Formula & Symmetry & System & Method & Result & measured \\
\hline
HfZrCN & P-6m2 & 2 + 2 superlattice & MACE-MPA-0 (machine-learned potential) & G_H 134.1 GPa; Hill-averaged Young's modulus 338.4 GPa; elastic stiffness c11 452.9 GPa; elastic stiffness c12 158.6 GPa; elastic stiffness c13 108.1 GPa; elastic stiffness c33 474.7 GPa & - \\
ordered In0.5Al0.5P & P-4m2 & - & PW91 & calculated bandgap 1.7 eV & In0.5Al0.5P (alloy, F-43m): smallest direct gap 2.61 eV (film, 6e+17 carriers per cm³, p-type cladding layer in laser structure, photoreflectance) \\